Calculated properties

crystal & space group & case & theory & remark & calculated band gap [eV] \\
\hline
NbMo2Al8 & - & (100) thin film, roughly 14 angstroms thick, using the ordered phase's crystallographic axes, outermost aluminum atoms replaced by titanium & HISS & - & 0.00 \\
CuAsF5 & C2/c & isolated sheet, 2-layer slab & r2SCAN+D4 & not the ground state & 1.41 \\
(010) Hf2TiCrC4 surface & C2/m & film thickness 4.7 Å & GGA-PBEsol & - & 0.00 \\
(100) RbAgInCl6 surface & C2 & film thickness 13.8 Å & r²SCAN & doubtful: the gap is so narrow that the bands may be crossed or inverted & 0.06 \\
NiCu2Sn4 & C2/m & - & LDA & - & 0.00 \\
Y2PdAuAl4 & Amm2 & - & HSE & - & 0.00 \\
PdAuIn2 & - & (110) thin film, ~12 Å thick, outermost In replaced by Ag & HISS & - & 0.00 \\
Ba4Rh2AuZn & P-6m2 & - & HISS & - & 0.00 \\
CoI3 & C2/m & isolated sheet, 2-layer slab & HSE & - & 1.78 \\
(001) tetragonal cesium pertechnetate surface & - & film thickness 13.9 Å & SOGGA & - & 3.89 \\
WRu2Si & P4/mmm & - & HSE & - & 0.00 \\
(11-20) GdCuGe surface & P63/mmc & film thickness 6.3 Å & r²SCAN & - & 0.00 \\
cobalt(III) chloride & P-31m & isolated sheet, 1 layer thick & r2SCAN+rVV10 & - & 1.84 \\
boron monoselenide & R3m & isolated sheet, 1 layer thick & HISS & - & 3.88 \\
(001) MgCd2S3 surface & Immm & film thickness 11.3 Å & r2SCAN+rVV10 & - & 0.92 \\
Hf3RuZn2 & - & (110) thin film, with a thickness of about 9 Å & r²SCAN & - & 0.00 \\
MgCu3Ga2 & P63/mmc & - & HSE & - & 0.00 \\
ordered In0.8Al0.2P0.6Sb0.4 & Imm2 & - & GGA-PBEsol & doubtful: the gap is so narrow that the bands may be crossed or inverted & 0.05 \\
Hf4Ti2PdSb & Pm & - & r2SCAN-L & - & 0.00 \\
Zr8NO2 & P-3m1 & (10-10) surface, 11.7 Å film & HSE & - & 0.00 \\
Sc6RuGe2 & P-62m & - & N12 & - & 0.00 \\
ordered PtSe1.5S0.5 & P-3m1 & - & HSE06+D3(BJ) & doubtful & 0.34 \\
K2AgAuC4 & Pmmm & - & DD-RSH-CAM & - & 4.55 \\
ScTaS4 & P2/m & sheet, 2 layers & sX-LDA & - & 0.35 \\
MoCrMnAl & F-43m & - & GGA-PBEsol & - & 0.00 \\
Li2ZrF6 & P-31m & (11-20) surface, 7.5 Å film & r²SCAN & - & 4.89 \\
Y2Cu3AlGa & Cm & - & HSE & - & 0.00 \\
(110) WAl surface & Fd-3m & film thickness 8.8 Å & HSE & - & 0.00 \\
TiSn3O8 & Immm & - & r2SCAN0 & - & 4.98 \\
(100) Mg2IrZn2 surface & C2/c & film thickness 9.1 Å & r2SCAN+D3(BJ) & - & 0.00 \\
orthorhombic barium vanadium sulfide & - & - & r²SCAN & doubtful: this method may have relaxed the cell to another structure than the given one & 0.63 \\
(11-20) La3Bi2Te surface & P-3m1 & film thickness 4.6 Å & GGA-PBEsol & - & 0.00 \\